compound; symmetry; case; functional; result; experiment
B2 potassium bromide; -; -; rSCAN; calculated electronic band gap 4.68 eV; KBr (Fm-3m): band gap = 7.6 eV
PdNiGe2; Pmn21; +3% uniaxial strain along [001]; MACE-MPA-0 (machine-learned potential); "strain energy 3.297 meV per atom; uniaxial stress (tension positive) 2.345 GPa"; -